Computed values

Formula; Symmetry; Case; Theory; Density of states within about 0.4 eV of the Fermi level [states/eV per atom]
Al₈Y₃Ca; R3m, No. 160; -; PBEsol; 0.542
Ga₂In₄N₃As₃; P3m1, No. 156; Mg-on-In substitution (site 4 of 4), 1 in every 16 substituted; LDA; 0.148